## Ga dangling bond (backed by two As and one O) with added H near the interface of Al2O3 on Ga-terminated GaAs(001), 0.5 Å from interface 2 on the GaAs side, bottom cation-terminated GaAs(001) surface in contact with Al2O3
r2SCAN meta-GGA results
remark: one site in one model; a lower structure may be missing; not checked against measurements
binding energy (positive if bound) relative to interstitial H 8.1 Å into the GaAs (Fermi level at the VBM of GaAs): 1.38 eV
binding energy (positive if bound) relative to interstitial H 8.1 Å into the GaAs (Fermi level at mid-gap of GaAs): 2.24 eV
binding energy (positive if bound) relative to interstitial H 8.1 Å into the GaAs (Fermi level at the CBM of GaAs): 2.19 eV